## Ba3CaZn2N2Sb2 (Pm)
HSE results
calculated energy gap: 0.99 eV

## ordered Mg0.8Zn0.2In (P4/mmm, tetragonal), (101) surface plane, 12.6 Å thick film
GGA-PBEsol results
calculated energy gap: 0.00 eV

## Sc4Pt2AuAg (R-3m, rhombohedral)
GGA-PBEsol results
calculated energy gap: 0.00 eV

## Ni2MnGa (I4/mmm, tetragonal)
MS0 results
calculated energy gap: 0.00 eV
experiment: Ni2MnGa (phase not stated): band gap 0 eV (metallic, no gap)

## Cs2ZnSnTe4 (I-42m), (100) surface, 13.5 Å film
HSE12s+SOC results
calculated energy gap: 1.72 eV

## BaMg2FeH8 (P-3m1, trigonal), (10-10) surface plane, 7.8 Å thick film
LDA results
calculated energy gap: 1.37 eV

## Sr3CaZn2 (P4mm)
HSE results
calculated energy gap: 0.00 eV

## MnPd4Cu4 (I4/mmm), (100) surface, 7.9 Å film
GGA-PBEsol results
calculated energy gap: 0.00 eV

## Rb2BaCd2S4 (C2/m, monoclinic)
TPSSh results
calculated energy gap: 2.60 eV

## Ir8Rh, film, in (100) orientation,, film thickness ~8 Å, {110}-oriented with respect to the parent cubic axes, Au in place of the outermost Ir
GGA-PBEsol results
calculated energy gap: 0.00 eV

## AgCu3Au4Sn4 (C2/m, monoclinic)
HISS results
calculated energy gap: 0.00 eV

## CaF2-type UN2
r²SCAN results
calculated energy gap: 0.85 eV